{"compound": "triclinic Al3Ba2", "space_group": "P-1", "system": "neutral V_{Al} defect (site 1 of 2), 30-site supercell", "method": "r²SCAN", "density of states within about 0.4 eV of the Fermi level [states/eV per atom]": 0.561}
{"compound": "orthorhombic TiTa4Hf3Si4", "space_group": "Amm2", "method": "BEEF-vdW", "density of states within about 0.4 eV of the Fermi level [states/eV per atom]": 0.549, "energy of mixing from TaTiSi and HfTaSi in the P4/mbm structure [meV/atom]": 5.472}
{"compound": "triclinic SnPd6Mn2", "space_group": "P-1", "system": "Ti_{Mn} defect, on 1 of 8 sublattice sites", "method": "r²SCAN", "density of states within about 0.4 eV of the Fermi level [states/eV per atom]": 0.455, "spin polarisation near the Fermi level [%]": -0.97, "net spin moment of the cell [μB]": 4.302, "largest spin moment on one atom [μB]": 4.085}
{"compound": "hexagonal Nb3Ta2HfN6", "space_group": "P-6m2", "system": "neutral N_{i} defect, 48-site supercell", "method": "r²SCAN", "density of states within about 0.4 eV of the Fermi level [states/eV per atom]": 0.209}
{"compound": "tetragonal AgPt12Mg3", "space_group": "P4/mmm", "system": "neutral V_{Pt} defect (site 1 of 5), 32-site supercell", "method": "HSE06", "density of states within about 0.4 eV of the Fermi level [states/eV per atom]": 0.604}
{"compound": "hexagonal Zn3Ta", "space_group": "P63/mmc", "method": "r²SCAN+rVV10", "density of states within about 0.4 eV of the Fermi level [states/eV per atom]": 0.306}
{"compound": "Y6In2O", "space_group": "Fm-3m", "system": "Si substituting for In, 1 in 8", "method": "HSE03", "density of states within about 0.4 eV of the Fermi level [states/eV per atom]": 0.827}
{"compound": "rhombohedral MoNbTa3S10", "space_group": "R3m", "system": "neutral V_{S} defect (site 4 of 10), 45-site supercell", "method": "r²SCAN+D3(BJ)", "density of states within about 0.4 eV of the Fermi level [states/eV per atom]": 0.476}